According to r²SCAN+rVV10, the reaction Al* + F* + H(Me2amd)(g) → Al(Me2amd)* + HF(g) (Me2amd = N,N'-dimethylacetamidinate) at a top Al atom (originally bonded to 3 O and 3 F) on fluorinated α-Al2O3(0001) with 15.3 F/nm² (1.37 nm² supercell) (remark: not checked against measurements) has an energy of reaction for ligand uptake of 2.25 eV.

At the rev-vdW-DF2//r²SCAN+rVV10 level, the reaction HfBr3* + F* + SiBr4(g) → HfBr4* + SiFBr3(g) at a top Hf atom (originally bonded to 5 F and 1 O) on amorphous HfO2 with 6.7 F per nm² (1.19 nm² cell) (remark: not checked against measurements; a state may be metastable; one patch of a glass that a learned potential made; the surface is metastable, as it has a lower form) shows an energy of reaction for ligand uptake of -0.28 eV.